## CdPb₃Se₄ (space group P4/mmm), -1.5% uniaxial strain along [110]
r2SCAN meta-GGA results
remark: doubtful: the gap is so narrow that the bands may be crossed or inverted
calculated energy band gap: 0.04 eV